MeSO3H adsorbed on Mo(110), with half a layer of O in threefold hollows (2×1) (not dissociated, surface concentration 0.89E14 cm-2) was studied in vdW-DF2 (remark: not checked against measurements; at best metastable, as a reacted form is lower in r2SCAN+rVV10), where its adsorption energy, defined as E(adsorbate/surface) − E(surface) − E(free adsorbate) equals -0.93 eV. Within rev-vdW-DF2//r2SCAN+rVV10, CO₂ on monoclinic HfO₂(001) after fluorination to 7.6 bridging F per square nanometre (not dissociated, surface concentration 0.95E14 cm-2) (remark: not checked against measurements; one of several forms of this termination; the surface is metastable, as it has a lower form) is found to have an adsorption energy, defined as E(adsorbate/surface) − E(surface) − E(free adsorbate) of -0.45 eV. Within rev-vdW-DF2//r2SCAN+rVV10, GeH₄ on the Ge(100)-(2×1):Cl surface, one Cl on every dimer atom (not dissociated, surface concentration 0.78E14 cm-2) (remark: not checked against measurements) is found to have an adsorption energy, defined as E(adsorbate/surface) − E(surface) − E(free adsorbate) of -0.12 eV. SiF3I adsorbed on Si-terminated CoSi2(111) was studied in r2SCAN+rVV10//rev-vdW-DF2 (remark: the same calculation in rev-vdW-DF2 missed its lab check), where its energy of adsorption (negative = exothermic) equals -0.36 eV and its formation energy ΔEf with respect to gaseous HF, SiH₄, HI and H₂ equals -5.09 eV. Within ωB97M-V//r2SCAN+rVV10, Rh(acac)3 adsorbed on hydroxylated α-Al2O3(0001), with 15.3 bridging OH per nm² (coverage 0.73 per nm², intact) (remark: not checked against measurements) is found to have an adsorption energy, defined as E(adsorbate/surface) − E(surface) − E(free adsorbate) of -1.00 eV. Within vdW-DF2, hexafluoroacetylacetone (enol) adsorbed on TiN(111), with a full layer of O in the places of the next N, and H on one O in three (not dissociated, surface concentration 1.08E14 cm-2) (remark: not checked against measurements; an idealized termination; a bond of the surface opens) is found to have an adsorption energy, defined as E(adsorbate/surface) − E(surface) − E(free adsorbate) of -1.55 eV. Within rev-vdW-DF2, CoCp2 adsorbed on bare W(110) (coverage 0.88 per nm², intact) (remark: the same calculation in r2SCAN+rVV10 missed its lab check; partly dissociated, with a bond stretched by over 18%) is found to have an adsorption energy, defined as E(adsorbate/surface) − E(surface) − E(free adsorbate) of -3.67 eV. Within optB88-vdW//rev-vdW-DF2, SiF3I adsorbed on Si-terminated tetragonal WSi2(112) (remark: the same calculation in rev-vdW-DF2 missed its lab check) is found to have an energy of adsorption (negative = exothermic) of -0.46 eV and a formation energy ΔEf with respect to gaseous HF, SiH₄, HI and H₂ of -5.06 eV. atomic N/Al(111), clean surface (0.91/nm² coverage) was studied in rev-vdW-DF2 (remark: the same calculation in r2SCAN+rVV10 missed its lab check), where its adsorption energy, defined as E(adsorbate/surface) − E(surface) − E(free adsorbate) equals -6.62 eV and its ΔE_ads relative to ½ N₂(g) equals -1.46 eV. Within RPBE-D3//r2SCAN+rVV10, EtOH adsorbed on α-cristobalite SiO2(101) with 2.4 OSiMe3 and 2.4 OH per nm² (not dissociated, surface concentration 0.61E14 cm-2) (remark: not checked against measurements; one of several forms of this termination) is found to have an adsorption energy, defined as E(adsorbate/surface) − E(surface) − E(free adsorbate) of -0.67 eV. hexafluoroacetylacetone (enol) adsorbed on Si(111), with one H on each top Si atom (not dissociated, surface concentration 0.87E14 cm-2) was studied in RPBE-D3//r2SCAN+rVV10 (remark: not checked against measurements; at best metastable, as a reacted form is lower in r2SCAN+rVV10), where its adsorption energy, defined as E(adsorbate/surface) − E(surface) − E(free adsorbate) equals -0.29 eV. Within rev-vdW-DF2, OH on an otherwise clean Cu(111) surface (not dissociated, surface concentration 1.14E14 cm-2) (remark: the same calculation in r2SCAN+rVV10 missed its lab check) is found to have an adsorption energy, defined as E(adsorbate/surface) − E(surface) − E(free adsorbate) of -3.18 eV. GeH₄ adsorbed on the β-Si₃N₄(0001) surface bearing 6.0 F and 6.0 NH groups per nm² (not dissociated, surface concentration 0.67E14 cm-2) was studied in rev-vdW-DF2//r2SCAN+rVV10 (remark: not checked against measurements), where its adsorption energy, defined as E(adsorbate/surface) − E(surface) − E(free adsorbate) equals -0.22 eV. Within rev-vdW-DF2//r2SCAN+rVV10, AlCl3 adsorbed on fluorinated bixbyite Y2O3(111), with 9.3 F per nm² (coverage 0.52 per nm², intact) (remark: not checked against measurements; one of several forms of this termination; counts from the monomer, though the vapour can be largely dimers) is found to have an adsorption energy, defined as E(adsorbate/surface) − E(surface) − E(free adsorbate) of -2.83 eV. Within HSE06-D3//r2SCAN+rVV10, Si₀.₅Ge₀.₅(100)-(2×1) with Cl-capped dimers (one Cl per dimer atom) and adsorbed Cl₂ (not dissociated, surface concentration 0.82E14 cm-2) (remark: not checked against measurements; one random arrangement of the alloy; at best metastable, as a reacted form is lower in r2SCAN+rVV10) is found to have an adsorption energy, defined as E(adsorbate/surface) − E(surface) − E(free adsorbate) of -0.22 eV. Within rev-vdW-DF2, the CuCl adsorbate on the Al termination of θ-CuAl₂(001) with an existing adlayer of 4.1 CH₃ per nm² (1.46 nm² of surface per periodic cell) (remark: this method missed its lab check on clean surfaces; the surface itself rearranges; an adsorbed state may be short-lived; it may split as it lands) is found to have an energy of adsorption (negative = exothermic) of -3.26 eV and a change in adsorption energy relative to the clean surface (positive = weaker binding) of 0.07 eV.